| Crystal | Symmetry | Functional | Result | expt. |
|---|---|---|---|---|
| SnIrSc | P6<sub>3</sub>/mmc | r2SCAN meta-GGA | Drude plasma energy ħΩ_p 5.30 eV; root-mean-square Fermi velocity 7.26 ×10⁵ m/s; resistivity–mean free path product (ρλ) 13.1 ×10⁻¹⁶ Ω m²; min. plasma freq. 4.73 eV; maximum plasma energy ħω_p 6.27 eV; ρλ product along the best axis 8.84 ×10⁻¹⁶ Ω m² | - |
| Rh<sub>2</sub>YSr | P4/mmm | r2SCAN meta-GGA | width of the hyperbolic region 0.00 eV; mean imaginary dielectric constant ε₂ due to interband transitions at wavelengths of 800 to 2500 nm 24 | - |
| Ru<sub>3</sub>Ti<sub>2</sub>Si | Cmmm | r2SCAN meta-GGA | average partial charge on titanium by Bader partitioning 1.47 e; average partial charge on ruthenium by Bader partitioning -1.10 e; average partial charge on silicon by Bader partitioning 0.36 e | - |
| Zn<sub>3</sub>Y<sub>2</sub>Ge<sub>4</sub> | Cmce | r2SCAN meta-GGA | Ge 4p electron count per atom (filled states) 3.3; E<sub>F</sub>-referenced center of mass of the occupied Ge 4p partial DOS -3.00 eV | - |
| Pt<sub>2</sub>Ru | Immm | r2SCAN meta-GGA | Re(ε) at 633 nm -25; optical dielectric constant (imaginary part, 633 nm) 35 | - |
| CaPtAl5 | P4/mmm | r2SCAN meta-GGA | mean atomic volume 18.3 Å³ per atom | - |
| CoNi6Cu | P4/mmm | r2SCAN meta-GGA | d ln M/d ln V 0.67; modulus of hydrostatic compression 210 GPa | - |
| VO(HPO<sub>4</sub>)·2H<sub>2</sub>O | P2<sub>1</sub>/c | r2SCAN+U+rVV10 | first-order pressure coefficient of the electronic gap -46.5 meV/GPa; calculated band gap volume deformation potential 1.63 eV; calculated change in the smallest direct energy gap per unit volumetric strain 1.63 eV; d ln M/d ln V 0.15; modulus of hydrostatic compression 35.0 GPa | - |
| ZnNa<sub>6</sub>F<sub>8</sub> | Fm-3m | r2SCAN meta-GGA | bulk modulus 48 GPa | - |
| Au<sub>2</sub>AgMg<sub>2</sub> | C2/m | r2SCAN meta-GGA | Ag 4d contribution to N(E<sub>F</sub>) in states per eV per Ag atom 0.026; Au 5d contribution to N(E<sub>F</sub>) in states per eV per Au atom 0.049 | - |
| Pt<sub>3</sub>CoSc<sub>4</sub> | Pmmm | r2SCAN meta-GGA | mean atomic volume 17.3 Å³ per atom | - |
| Cu<sub>2</sub>LiNaF<sub>8</sub> | I422 | r2SCAN meta-GGA | effective mass of holes in the a–b plane 4.7 m₀; effective hole mass along the crystallographic c axis 10 m₀ | - |
| La3Co2Ni7 | R-3m | r2SCAN meta-GGA | electronic density of states at the Fermi level N(E<sub>F</sub>) 0.84 per eV per atom | - |
| LaSb3Te6 | P21/m | r2SCAN+rVV10 shifted to the HSE06 gap | calculated blueshift of the absorption onset from the bandgap 0.22 eV; direct-transition absorption onset at α = 10 × 10⁴ cm⁻¹ 1.45 eV; linear absorption coefficient (direct transitions, 589 nm) 40 per μm; ideal PCE at 0.5 μm absorber thickness (direct transitions only) 23.6 % | - |
| KNaLi<sub>2</sub>S<sub>2</sub>O<sub>8</sub> | P2<sub>1</sub>2<sub>1</sub>2<sub>1</sub> | r2SCAN shifted to the HSE06 gap | refractive index n<sub>a</sub> at 589 nm 1.53; refractive index along the b axis at 589 nm 1.52; c-axis refractive index at 589 nm 1.52 | - |
| In<sub>2</sub>ClF | P2<sub>1</sub>/m | r2SCAN+rVV10 | ΔE<sub>hull</sub> 41 meV atom⁻¹; cohesive energy E<sub>c</sub> 3.28 eV/atom; ρ 4.99 g/cm3 | - |
| SnBa<sub>2</sub>Ge | P2<sub>1</sub>/m | r2SCAN meta-GGA | Ba 5p electron count per atom (filled states) 6.0; E<sub>F</sub>-referenced center of mass of the occupied Ba 5p partial DOS -14.30 eV; Sn 5s electron count per atom (filled states) 1.6; E<sub>F</sub>-referenced center of mass of the occupied Sn 5s partial DOS -7.18 eV; Sn 5p electron count per atom (filled states) 3.5; E<sub>F</sub>-referenced center of mass of the occupied Sn 5p partial DOS -2.01 eV | - |
| Sr<sub>2</sub>SbI | R-3m | HSE06 hybrid DFT | calculated band-gap energy 1.72 eV | - |
| Fe<sub>10</sub>O<sub>11</sub>F<sub>9</sub> | P1 | HSE06 hybrid DFT | calculated band-gap energy 1.01 eV | - |
| Ca2ScAlO | P4/mmm | r2SCAN meta-GGA | absorption cross section per unit volume of a small sphere in water from 400 to 700 nm 23 μm²/μm³; absorption cross section per unit volume of a small sphere in water from 700 to 1350 nm 4.6 μm²/μm³ | - |
| C10H7O5W | P-1 | r2SCAN+rVV10 shifted to the HSE06 gap | n(589 nm) at 47° from the b axis 1.99; refractive index for 589 nm light polarised at an angle of 35° to the a-axis 2.15; principal index of refraction at λ = 589 nm with vibration direction 37° from c 2.26 | - |
| RhPS | Pca2<sub>1</sub> | r2SCAN meta-GGA | energy offset between the first and second valence bands 0.00 eV | - |
| Ga<sub>4</sub>PdIrSc<sub>2</sub> | Amm2 | r2SCAN meta-GGA | Drude plasma energy ħΩ_p 4.35 eV; root-mean-square Fermi velocity 4.95 ×10⁵ m/s; resistivity–mean free path product (ρλ) 13.6 ×10⁻¹⁶ Ω m²; min. plasma freq. 3.72 eV; maximum plasma energy ħω_p 5.05 eV; ρλ product along the best axis 10.1 ×10⁻¹⁶ Ω m² | - |
| Nb<sub>3</sub>Se<sub>4</sub> | C2/m | r2SCAN meta-GGA | elastic tensor component C<sub>11</sub> 154 GPa; elastic tensor component C<sub>12</sub> 50.2 GPa; elastic tensor component C<sub>13</sub> 55.1 GPa; elastic tensor component C<sub>22</sub> 167 GPa; elastic tensor component C<sub>23</sub> 53.7 GPa; elastic tensor component C<sub>33</sub> 188 GPa | - |
| LaCrO3 | Imma | HSE06 hybrid DFT | calculated direct band gap 4.49 eV | LaCrO3 (Pnma): band gap 3.21 eV (powder) |
| Sn<sub>4</sub>Mn<sub>3</sub>CaO<sub>12</sub> | Im-3 | r2SCAN+U | elastic tensor component C<sub>11</sub> 320 GPa; elastic tensor component C<sub>12</sub> 119 GPa; elastic tensor component C<sub>44</sub> 81.3 GPa | - |
| Cu<sub>2</sub>NaTeCl<sub>8</sub> | P-1 | r2SCAN+rVV10 | ΔE<sub>hull</sub> 43 meV atom⁻¹; cohesive energy E<sub>c</sub> 2.84 eV/atom; ρ 3.19 g/cm3; formation energy per atom including spin-orbit coupling -0.965 eV/atom | - |
| Sn<sub>2</sub>PdMg<sub>4</sub> | Cmmm | HSE06 hybrid DFT | calculated band-gap energy 0.00 eV | - |
| CrP<sub>2</sub>O<sub>7</sub> | C2 | r2SCAN+U | zz component of the Cr electric-field-gradient tensor in its principal axis system -7.29 ×10²¹ V/m²; asymmetry parameter η of the Cr EFG tensor 0.16; magnitude of the Cr quadrupole coupling constant 26.5 MHz; Cr NQR frequency ν<sub>NQR</sub> (highest line) 13.3 MHz; zz component of the P electric-field-gradient tensor in its principal axis system 4.53 ×10²¹ V/m²; asymmetry parameter η of the P EFG tensor 0.41 | - |
| ZnPdZr | P-62m | r2SCAN meta-GGA | average volume of zirconium atoms by Bader partitioning 14.5 Å3; average volume of palladium atoms by Bader partitioning 21.6 Å3; average volume of zinc atoms by Bader partitioning 15.6 Å3 | - |
| ZnBa | Pm-3m | r2SCAN meta-GGA | absorption cross section per unit volume of a small sphere in water from 400 to 700 nm 38 μm²/μm³; absorption cross section per unit volume of a small sphere in water from 700 to 1350 nm 8.3 μm²/μm³ | - |
| clathrate-I Au<sub>3</sub>Ba<sub>4</sub>Ge<sub>20</sub> | - | r2SCAN meta-GGA | formation energy -0.36 eV/atom | - |